First-principles data

the reaction SiBrCH3* → CH3* + SiBr* on Mo/Si-terminated tetragonal MoSi2(110)
functional: r2SCAN+rVV10//rev-vdW-DF2
remark: not checked against measurements
reaction energy (each species adsorbed separately): 0.35 eV

dissociation of adsorbed SiH4 to adsorbed SiH3 and H on Ir(211) with 1.6 preadsorbed acetylacetonate ligands per nm², 1.82 nm² cell, acac: acetylacetonate
functional: r2SCAN+rVV10//rev-vdW-DF2
remark: not checked against measurements; the layer rearranges into a lower form than its reference; it may split as it lands; a bond is so stretched that an adsorbate may be little more than its pieces; the layer rearranges into a higher form than its reference, and a lower one may exist; an adsorbed state may be short-lived; the layer has a lower arrangement that the search missed; the search may have missed a lower arrangement of the layer
reaction energy (each species adsorbed separately): -3.04 eV

(001) surface of monoclinic HfO2, hydroxylated with 7.6 bridging OH per nm², reaction O-H* + Zr(NMe2)4 → O-Zr(NMe2)3* + HNMe2 (first ligand exchange), cell area 1.06 nm²
functional: HSE06-D3(BJ)//r2SCAN+rVV10
remark: not checked against measurements
reaction energy (from the separated reactants to the separated products): -2.56 eV
reaction energy (from the separated reactants to the separated products, at the best site found): -3.03 eV
reaction energy (from the separated reactants to the adsorbed products, before desorption): -3.05 eV
desorption energy of the gaseous product: 0.49 eV

bare Pt(111), reaction OMe* + H* → MeOH (ligand's removal by adsorbed hydrogen; following MeOH → OMe* + H*), 1.07 nm² cell
functional: rev-vdW-DF2//r2SCAN+rVV10
remark: not checked against measurements; its electronic state is in doubt
reaction energy (to the separated products): -0.05 eV
reaction energy (to the adsorbed products, before desorption): -0.58 eV
desorption energy of the gaseous product: 0.53 eV

elementary step SiCl2F2* → SiCl2F* + F* at the Co/Si-terminated (110) surface of CoSi2
functional: rev-vdW-DF2
remark: not checked against measurements
reaction energy (each species adsorbed separately): -0.55 eV

Al–I bond-breaking step Al[MeC(NMe)2]I2* → Al[MeC(NMe)2]I* + I* on IrAl(110) (mixed Al/Ir termination), Me-amd: N,N'-dimethylacetamidinate
functional: optB88-vdW//rev-vdW-DF2
remark: this method puts whole depositions too far uphill; an adsorbate has partly split
reaction energy (each species adsorbed separately): -0.54 eV

silicon (100)-(2×1) with a single chlorine on each dimer atom, etch step (*Ge)2(*GeCl)SiCl + Cl(g) → (*Ge)(*GeCl)SiCl2 + *Ge• (Cl• breaking the Si-Ge back bond, from the Si side; Ge in place of three of the site's Si neighbours), 1.18 nm² supercell
functional: rev-vdW-DF2//r2SCAN+rVV10
remark: not checked against measurements; its electronic state is in doubt; without the halogen atom's spin-orbit coupling
reaction energy (from the separated reactants to the product): -1.64 eV

*RuCl2(CO)3 + *AlCl2 → *RuCl(CO)3 + *AlCl3 on the mixed Al/Ru-terminated RuAl(110) surface
functional: r2SCAN+rVV10//rev-vdW-DF2
remark: this method puts whole depositions too far uphill; the slab's lower magnetic state isn't used
reaction energy (each species adsorbed separately): -0.90 eV

surface reaction BH3(ads) + I(ads) → BH2(ads) + HI(ads) on Mo(321) bearing 6.3 preadsorbed I per nm², supercell area of 1.11 nm²
functional: optB88-vdW//rev-vdW-DF2
remark: not checked against measurements; an adsorbed state may be short-lived
reaction energy (each species adsorbed separately): 1.37 eV

F-transfer step from adsorbed CF3C(O)CC(CF3)O to the Rh(100) surface, CF3C(O)CC(CF3)O* → CF2C(O)CC(CF3)O* + F*
functional: RPBE//rev-vdW-DF2
remark: not checked against measurements
reaction energy (each species adsorbed separately): 0.15 eV

Ge(100)-(2×1), with one F on each dimer atom, etch step (*Ge)GeF3 + HF(g) → *GeH + GeF4(g) (HF breaking the last Ge-Ge back bond; once the site has reacted with 2 F2), 1.28 nm² cell
functional: rev-vdW-DF2//r2SCAN+rVV10
remark: not checked against measurements; may include the relief of strain in an etched pit; other bonds change too
reaction energy (from the separated reactants to the adsorbed products, before desorption): 0.04 eV
desorption energy of the gaseous product: 0.38 eV

GeSe with an amorphous structure, reaction Ge-Ge + NH3 → Ge-NH2 + H-Ge of one molecule with one Ge-Ge bond, for a typical Ge–Ge bond of 2.47 Å, with 2 Se and 2 Ge neighbors on the attacked atom and 2 Se and 2 Ge on the leaving atom, whose other bonds make angles of 91°, 102° and 151° with this bond
functional: r2SCAN on r2SCAN+rVV10 geometries
remark: the same calculation in r2SCAN+rVV10 missed its lab check on reaction energies; a learned potential made the glass
reaction energy (from the free gas and the empty glass, negative if favourable): 2.00 eV

SiI2CH3* dissociation into CH3* and SiI2* on the Si/Ti-terminated Ti5Si3(0001) surface
functional: r2SCAN+rVV10//rev-vdW-DF2
remark: not checked against measurements; run without spin, with rev-vdW-DF2's change with spin added; the program warned about an electronic state
reaction energy (each species adsorbed separately): -0.56 eV

reaction Ti(CH3)2Cp2* + H* → Ti(CH3)Cp2* + CH4* on Si-terminated C49-TiSi2(021) (axes a < c < b)
functional: RPBE//rev-vdW-DF2
remark: this method puts whole depositions too far uphill
reaction energy (each species adsorbed separately): -0.50 eV

the reaction Al(CH3)Cl* → AlCl* + CH3* on Al-terminated D023-ZrAl3(110)
functional: optB88-vdW//rev-vdW-DF2
remark: this method puts whole depositions too far uphill
reaction energy (each species adsorbed separately): 0.43 eV

CH3NH(ads) → CH3N(ads) + H(ads) on Al-terminated Ni2Al3(10-11)
functional: RPBE//rev-vdW-DF2
remark: not checked against measurements
reaction energy (each species adsorbed separately): 0.14 eV

reaction SiN(CH3)2* → N(CH3)2* + Si* on Sc/Si-terminated ScSi(010) (axes c < a < b)
functional: rev-vdW-DF2
remark: not checked against measurements
reaction energy (each species adsorbed separately): -0.44 eV

(100)-oriented Si0.5Ge0.5 with a 2×1 surface whose dimer atoms each carry one F, etch step (*Ge)(*Si)GeF2 + H(g) → (*Si)GeHF2 + *Ge• (H• breaking the Ge-Ge back bond; once the site has reacted with 1 F2), at a site with one Ge that starts bonded to F at 1.72, F at 1.78, Si at 2.40 and Ge at 2.43 Å, whose 2.43 Å bond breaks, 1.22 nm² cell
functional: HSE06-D3(BJ)//r2SCAN+rVV10 with a ωB97M-V cluster correction
remark: not checked against measurements; one random arrangement of the alloy
reaction energy (from the separated reactants to the product): -1.05 eV

Al(CH3)2Cl2* + NiCl* -> Al(CH3)Cl2* + Ni(CH3)Cl* on Al-terminated NiAl (100)
functional: r2SCAN+rVV10//rev-vdW-DF2
remark: this method puts whole depositions too far uphill
reaction energy (each species adsorbed separately): -0.99 eV

amorphous GeS2, reaction S-S + HBr → S-Br + H-S of one molecule with one S-S bond, at one 2.06 Å bond picked as typical, with the attacked S bonded to 1 S and 1 Ge, and the leaving S to 1 S and 1 Ge at an angle of 94° to the bond
functional: PBE0-D3(BJ) on r2SCAN+rVV10 geometries
remark: the same calculation in r2SCAN+rVV10 missed its lab check on reaction energies; a learned potential made the glass
reaction energy (from the free gas and the empty glass, negative if favourable): 0.12 eV

reaction Al(N(CH3)2)I* → AlI* + N(CH3)2* on Al/Cu-terminated θ-CuAl2(101)
functional: r2SCAN+rVV10//rev-vdW-DF2
remark: this method puts whole depositions too far uphill
reaction energy (each species adsorbed separately): 0.11 eV

amorphous GeSe2, reaction Se-Se + HBr → Se-Br + H-Se of one molecule with one Se-Se bond, at one 2.36 Å bond picked as typical, with the attacked Se bonded to 1 Ge and 1 Se, and the leaving Se to 1 Se and 1 Ge at an angle of 101° to the bond
functional: rev-vdW-DF2 on r2SCAN+rVV10 geometries
remark: the same calculation in r2SCAN+rVV10 missed its lab check on reaction energies; a learned potential made the glass
reaction energy (from the free gas and the empty glass, negative if favourable): 0.23 eV

(0001) face of beta-Si3N4 carrying 6.0 NH2 and 6.0 NH groups per square nanometer, etch step (*N)2(*NH)TiF + HCl(g) → (*N)2TiClF···*NH2 (HCl adding across the Ti-N back bond (to *NH); Ti in place of the reacting Si atom), cell area 1.50 nm²
functional: rev-vdW-DF2//r2SCAN+rVV10
remark: not checked against measurements
reaction energy (from the separated reactants to the product): -0.77 eV

hydrogenated amorphous silicon carbide (SiC:H) with 42% H (modelled as Si40C44H60), reaction Si-C + CH3OH → Si-OCH3 + H-C of one molecule with one Si-C bond, at one 1.88 Å bond picked for a low transition state, with the attacked Si bonded to 4 C, and the leaving C to 4 Si at angles of 85°, 119° and 137° to the bond
functional: r2SCAN on r2SCAN+rVV10 geometries
remark: the same calculation in r2SCAN+rVV10 missed its lab check on reaction energies; the glass is a bond-switching model; other bonds change too; the attacked bond doesn't fully break
reaction energy (from the free gas and the empty glass, negative if favourable): 1.34 eV